{"formula": "detachment of the CCHCHCHCHCH ring from W(cyclo[CCHCHCHCHCH])* on W(110), with both the ring and W remaining adsorbed", "xc": "rev-vdW-DF2", "stretched W-C bond length in the TS geometry (bond breaking) [Å]": 2.65, "abs(ν_imag) at the TS, rigid slab [cm^-1]": 50, "net atomic Bader charges summed over the adsorbate in the transition state [e]": -1.16, "ZPE(TS) − ZPE(reactant state) [eV]": -0.01}